Calculated properties

According to LC-ωPBE-D3(BJ)/SMD//B3LYP-D4, the aqueous cleavage of the Ge-O bond of Ge(GeH3)3-OH (a cluster model of germanium) by water (pure water, 3 explicit water molecules added, via the associative pathway) (remark: this method missed its lab check; the change with temperature is unreliable) has a common logarithm of the transition-state theory (TST) rate per bond per second in pure water at 80 °C of -4.5 and a common logarithm of the transition-state theory (TST) rate per bond per second in pure water at 160 °C of -2.8.

At the HSE06 on r2SCAN geometries level, a Zn atom (bonded to 4 O at 1.94 to 2.04 Å) in indium zinc oxide (amorphous, 1 In per 3 Zn) (defect-free, melt-quenched sample 7) (remark: such values missed their lab check; a learned potential made the glass) shows a ⁶⁷Zn quadrupolar coupling constant C_Q of 18.3 MHz.

At the r2SCAN+rVV10 level, Ba-doped m-HfO₂ (P21/c), 6.25 cat% Ba, with 3.12% compensating O vacancies (lattice-matched to the polar phase's (111) plane under 0% biaxial strain, own minimum-energy orientation, cation disorder from a single Hf₃₀Ba₂O₆₂ SQS) (remark: not checked against measurements; the monoclinic phase is strongly distorted) shows a pseudocubic short-axis length of 5.079 angstrom, an intermediate pseudocubic lattice parameter of 5.176 angstrom and a long-axis lattice parameter of the pseudocubic cell of 5.389 angstrom.

According to r²SCAN, H interstitial in amorphous In-Si-Zn-O (In:Si:Zn = 3:1:2) (average of all samples) (remark: a learned potential made the glass; the activation energy is too high, to judge by measurements on In-Ga-Zn oxides) has a percolation threshold energy for long-range hopping above the most stable site, charge state +1 of 1.24 eV.

At the rev-vdW-DF2 level, SiH₂Cl₂* → SiHCl₂* + H* on Si-terminated RhSi(011) (MnP type, b < a < c) with 10.1 F nm⁻² preadsorbed (1.58 nm² surface supercell) (remark: this method missed its lab check on clean surfaces' barriers; the surface itself rearranges; the layer rearranges into a lower form than its reference; the layer has a lower arrangement that the search missed; counts from the reactant's rearranged layer; may include a further rebuilding of the surface) shows a barrier height from the adsorbed reactant to the transition state of 0.11 eV.

According to r²SCAN, a free-standing (0001) nanofilm (thickness 0.93 nm) of titanium (Ti) (space group P6₃/mmc) (conduction along [112̄0] at 300 K, 4 atomic planes thick) (remark: not checked against measurements; the relaxation wasn't fully converged; magnetic here, unlike the bulk, perhaps spuriously; functionals differ widely on its moments; very sensitive to the Fermi level) has a G_ball/W of 5.84 G₀/nm, a Sharvin conductance per unit cross section G_Sh/A of 0.488 ×10¹⁵ S/m², a ballistic conductance per area normalized to the bulk value of 0.797, a σ/σ_bulk (same constant τ) of 0.668 and a majority-spin fraction of the ballistic conductance of 72 %.

At the HSE06 level, the Ni interstitial (Niᵢ) in bixbyite yttria (remark: a lower state may be missing; less sure for a partly filled d or f shell; the host's gap may be too narrow; this method missed its lab check) shows a double donor level (+/2+) above E_v of 2.81 eV, a double donor level (+/2+) below E_c of 2.84 eV, a donor level (0/+) above E_v of 3.84 eV and a donor level (0/+) below E_c of 1.82 eV.

According to rev-vdW-DF2//r2SCAN+rVV10, the removal of one surface atom as Co(g) on CoSi₂(111) with Si–Co–Si trilayer termination and 0.9 I atoms nm⁻² adsorbed on the initially clean surface (surface unit cell of 1.10 nm²) (remark: not checked against measurements; an upper bound) has a removal energy at the easiest site found, with any ligands taken from the surface of 6.33 eV.

According to RPBE, V/Ni(100) (single adatom) (remark: the same calculation in r2SCAN+rVV10 missed its lab check on barriers; functionals disagree on its spin) has a hopping diffusion barrier E_hop along the lowest-barrier direction of 0.663 eV and an adatom–surface atom exchange barrier, E_ex of 0.750 eV.

According to r²SCAN, the Zn–Zn complex (ZnIn–ZnIn) in c-indium(III) oxide (charge 0, on the In site with 6 O at 2.13 to 2.23 Å, atom: Zn with 6 O at 2.02 to 2.33 Å, part of the defect) has a Zn Bader charge q (ground state) of 1.35 e.

According to PBEsol, carbon diffusing along a symmetric Σ3 (111)[11̄0] tilt grain boundary in BCC tantalum (remark: the same calculation in r2SCAN missed its lab check) has a substitutional C energy relative to the most stable C site there of 0.41 eV and a relative stability of the C interstitial (energy above the lowest-energy C state there) of 0.00 eV.

According to r²SCAN, the Ga–vacancy complex (GaAl–VN) in aluminum nitride (AlN) (total spin moment of 0 μB in the +3 charge state and 1 μB in the +2 charge state) (remark: such values missed their lab check) has a lattice relaxation energy in charge state +3, starting from the relaxed structure of charge state +2 of 0.98 eV, an electron–phonon coupling strength (Huang–Rhys factor) in charge state +3, from the geometry of charge state +2 of 29, an effective phonon energy ħΩ in charge state +3, along the +3/+2 configuration coordinate of 28 meV, a lattice relaxation energy in charge state +2, starting from the relaxed structure of charge state +3 of 1.13 eV, an electron–phonon coupling strength (Huang–Rhys factor) in charge state +2, from the geometry of charge state +3 of 32 and an effective phonon energy ħΩ in charge state +2, along the +3/+2 configuration coordinate of 31 meV.

According to PBEsol on HSE06 geometries, S on the C site complexed with vanadium on the Si site in 4H-silicon carbide (4H polytype, charge +1, spin 1, on the quasi-cubic site of C and the quasi-cubic site of Si, about C3v symmetry, nucleus: Si with 4 C at 1.85 to 1.93 Å, 2.71 Å from the atom with the most spin, mean of 3 alike) (remark: the isotropic part lacks core polarization) has an isotropic part of the ²⁹Si hyperfine tensor of -20.9 MHz and a b(²⁹Si) (A∥ = a + 2b) of -0.83 MHz.

According to r2SCAN with a full core hole, an O atom (neighbours Zn at 1.97 Å (which has 4 O), Zn at 1.98 Å (4 O), Zn at 2.02 Å (4 O), In at 2.16 Å (6 O)) in indium zinc oxide (amorphous, 1 In per 2 Zn) (defect-free, melt-quenched sample 3, broadened by 1 eV, energy scale aligned to the experimental peak of ZnO) (remark: such values missed their lab check; a learned potential made the glass) has a leading-edge position of the O K-edge XAS at σ_abs = 0.25 Mb of 532.01 eV, an O K-edge XAS centroid (528–548 eV) of 538.54 eV, an O K-edge XANES peak energy (peak 1 of 3) of 534.5 eV, an energy position of oxygen K-edge XANES peak 2 of 3 of 537.2 eV and an E_peak (O K-edge absorption, peak 3 of 3) of 544.5 eV.

At the r2SCAN-D4/SMD//B3LYP-D4 level, the aqueous Al–N oxidation reaction between H₂O₂ and the AlCl₂(H₂O)–NH₂ molecular cluster model of AlN (3 more waters included explicitly, 1 mol dm⁻³ etchant, oxidation proceeds stepwise) (remark: this method missed its lab check; the change with temperature is unreliable; B3LYP-D4 and ωB97M-V disagree, so the saddle may be misplaced; the metal has fewer neighbors than in many solids, so may react far more easily than its film; the metal may hold too few waters; ωB97M-V's barriers on metals are below measured ones) shows a log10 of the Eyring rate constant per bond (s⁻¹) at 80 °C and 1 M etchant of -5.0.

According to HSE06, a Ga vacancy near the Al₂O₃/In₀.₅Ga₀.₅As(001) (As-terminated) interface (2.4 Å deep in In₀.₅Ga₀.₅As at the lower interface 2, As-terminated In₀.₅Ga₀.₅As(001)/Al₂O₃, 4 As neighbours) (remark: one site in one model; the defect moves or rebonds away from this site) has a net spin magnetic moment in charge state -1 of 0.00 μB and a shortest As···As separation across the vacancy, charge state -1 of 2.47 angstrom.

At the r²SCAN level, an H atom (neighbours In at 1.89 Å (which has 4 O), In at 2.06 Å (5 O), In at 2.20 Å (5 O); nearest O at 2.48 and 2.66 Å) at an O vacancy holding one H (charge 0; as H on metal; the missing O was bonded to 4 In; nearest metals In at 2.1 Å, In at 2.1 Å, In at 2.1 Å, In at 2.6 Å and In at 2.9 Å) in a-InGaZnO (In:Ga:Zn = 3:2:1) (remark: not checked against measurements; a learned potential made the glass; it may ionize in a larger cell; this form is never the stable one in HSE06) shows a ¹H isotropic hyperfine coupling constant of 24 MHz, a weakest principal hyperfine coupling to the hydrogen-1 nucleus of 21.5 MHz, a middle eigenvalue of the ¹H hyperfine matrix (ordered by magnitude) of 21.9 MHz and a largest-magnitude principal value of the ¹H hyperfine tensor of 28.5 MHz.

According to r²SCAN, the Ta interstitial (Taᵢ) in gallium arsenide (GaAs) (minimum-energy configuration at every charge state) has an algebraically smallest eigenvalue of P_ij, the elastic dipole tensor, in the 0 charge state (positive if the crystal expands) of 4.7 eV, an intermediate eigenvalue of the elastic dipole tensor in charge state 0 (positive for lattice expansion) of 4.7 eV and a highest principal component of the elastic dipole tensor, P_max (charge state 0, positive for expansion of the host) of 9.2 eV.

At the DD-PBE0 on HSE06 geometries level, Al on La's site next to a vacancy of O in hexagonal La2O3 (space group P-3m1) (charge -2, spin 1, on the O site with 4 La at a mean 2.39 Å, about C1 symmetry, nucleus: Al with 3 O at 1.83 to 1.86 Å, part of the defect, 3.91 Å from the atom with the most spin) (remark: the ground state is unsure; probably depends on the cell's size; the isotropic part lacks core polarization) shows an isotropic hyperfine parameter a for ²⁷Al of 4.89 MHz and a ²⁷Al anisotropic hyperfine constant b (A∥ = a + 2b) of -0.28 MHz.

At the CCSD(T)//ωB97X-D3(BJ) level, the exchange reaction SiHCl₃(g) + BBr₃(g) → SiBrCl₃(g) + BHBr₂(g) (remark: not checked against measurements) shows a molar reaction enthalpy Δ_rH at T = 298 K of -16.0 kJ mol⁻¹.

According to r²SCAN, the Sr–Ta complex (SrZr–TaZr) in monoclinic zirconium dioxide (space group P2₁/c) (charge state -1) (remark: such values missed their lab check) has an initial-state O 1s BE shift vs. pristine bulk (one atom, 5.8 Å from defect center) of -0.33 eV.

At the LAK ΔSCF on r2SCAN geometries level, an O atom (neighbours Ga at 1.95 Å (which has 4 O), Zn at 2.07 Å (3 O), Zn at 2.09 Å (5 O), In at 2.11 Å (4 O); 2.42 Å from the defect) at an O vacancy (charge 0; the missing O was bonded to 1 In, 1 Ga and 1 Zn; nearest metals Ga at 1.6 Å, Zn at 1.8 Å, In at 2.5 Å, Zn at 3.2 Å and Ga at 3.3 Å) in a-InGaZnO (In:Ga:Zn = 1:2:1) (remark: not checked against measurements; a learned potential made the glass) shows an O 1s binding energy relative to the average for oxygen in the defect-free film of 0.11 eV.

According to r2SCAN+rVV10, one phosphorus atom on suspended defect-free monolayer 1H-MoS₂ (remark: barely checked against measurements; a lower state that displaces an atom of the sheet isn't counted) has a binding energy at the most stable site (relative to the free atom, positive if bound) of 0.79 eV.

At the PBEsol on r2SCAN geometries level, N on O's site (1.3 Å outside the electrode's outer plane that the polarization points away from; nearest its centre are N at 0.0 Å, W at 1.9 Å and W at 2.1 Å) in a stack of orthorhombic Hf0.5Zr0.5O2 between W(001) electrodes with 6.0 more O per nm² (remark: atoms' shifts narrowly missed their lab check; one small model of the interface; the stack has a lower, rebuilt form) shows an average initial-state O 1s BE shift due to the defect for 2 atoms 3.2 Å from its center of -0.03 eV, a W 4f ΔBE due to the defect (initial state, single atom, r = 3.3 Å from the defect centre) of -0.02 eV, a W 4f ΔBE due to the defect (initial state, single atom, r = 3.4 Å from the defect centre) of -0.02 eV, an O 1s ΔBE due to the defect (initial state, single atom, r = 3.4 Å from the defect centre) of -0.02 eV, a Hf 4f ΔBE due to the defect (initial state, single atom, r = 3.4 Å from the defect centre) of 0.03 eV and an O 1s ΔBE due to the defect (initial state, single atom, r = 3.5 Å from the defect centre) of -0.02 eV.

At the LAK on r2SCAN geometries level, a Zn atom (bonded to 4 O; to 5 O without the defect; 2.87 Å from the defect) at interstitial H (charge -1; as H on metal; nearest metals Zn at 1.6 Å, Zn at 1.7 Å, Zn at 2.9 Å, Zn at 3.1 Å and Ga at 3.2 Å) in gallium zinc oxide (amorphous, 1 Ga per 2 Zn) (remark: such values missed their lab check; a learned potential made the glass; usually not the lowest form at this charge) shows a ⁶⁷Zn quadrupolar coupling constant C_Q of 9.8 MHz.

At the binary-encounter-Bethe (BEB) theory on G0W0 levels//ωB97X-D3(BJ) level, gaseous AlH(NEtMe) (name: (ethylmethylamido)hydridoaluminium) (remark: not checked against measurements) shows a total ionization cross section at an incident electron energy of 8 eV of 0.0601 Å², a total ionization cross section at an incident electron energy of 10 eV of 0.685 Å², a total ionization cross section at an incident electron energy of 12 eV of 1.43 Å², a total ionization cross section at an incident electron energy of 15 eV of 3.19 Å², a total ionization cross section at an incident electron energy of 20 eV of 6.72 Å² and a total ionization cross section at an incident electron energy of 30 eV of 11.5 Å².

At the rev-vdW-DF2//r2SCAN+rVV10 level, atomic S adsorbed on bare monoclinic HfO₂(1̄11) (0.76 adsorbates per nm²) (remark: not checked against measurements) shows an E_ad (negative values indicate attraction to the surface) of -2.64 eV.

At the ωB97M-V/SMD//B3LYP-D4 level, the fourth transition state in the aqueous cleavage of the Si-Si bond of Si(SiH3)2F-SiH3 (a cluster model of silicon) by NH2O⁻ (3 further explicit waters, etchant at 1 mol/L, associative path; at this point: H transfer) shows a central Si atomic charge (IAO) of 1.14 e and an intrinsic atomic orbital (IAO) charge of the departing silicon of -0.06 e.

At the HSE06 (relaxed in HSE06) + transition-state theory with r2SCAN prefactors level, F interstitial in amorphous In-Ga-Zn-O (In:Ga:Zn = 4:1:1) (site average) (remark: a learned potential made the glass; not checked against measurements; a lower hop is often missed; one hop doesn't show how mobile it is) shows a decimal logarithm of the per-second rate for F hopping to another site over the lowest barrier, charge -1, at 100 °C of -0.4, a decimal logarithm of the per-second rate for F hopping to another site over the lowest barrier, charge -1, at 250 °C of 3.4 and a decimal logarithm of the per-second rate for F hopping to another site over the lowest barrier, charge -1, at 400 °C of 5.5.

According to DD-PBE0 on r2SCAN+rVV10 geometries, a CaTiO₃/CaZrO₃ superlattice (perovskite structure, (111) orientation) (fully relaxed P21/c cell, repeat of 1 + 1 cation layers) (remark: not checked against measurements) has a calculated bandgap energy of 4.8 eV.

At the HSE06 level, a Ga vacancy near the interface of SiO₂ on polar Al₀.₂₅Ga₀.₇₅N (0.8 Å into the Al0.25Ga0.75N from interface 1, the metal face, (0001), of Al0.25Ga0.75N against SiO2, at a site bonded to 3 N + 1 O) (remark: one site in one model; this method missed its lab check) shows an isotropic N-14 hyperfine coupling constant of the atom with the largest spin density, charge state +2 of 25.4 MHz.

At the LDA on r2SCAN+rVV10 geometries level, the Zr/o-Hf₀.₅Zr₀.₅O₂/Zr stack in short circuit ((001)-oriented Pca2_1 film, (0001)-oriented metal) (8 cation planes thick, ordered alloy, hcp Zr strained to fit the film, abrupt single-domain model, polarization counted from cubic fluorite, polarized from bottom to top, with one O moved from the film's outermost layer into the electrode at the bottom interface, one per 79 Å², neutral cell) (remark: the same calculation in r2SCAN+rVV10 missed its lab check; the electrode is strained by up to 6.6%; an electrode reconstructed) shows an E(O moved into electrode) − E(O on its original site) of -0.28 eV.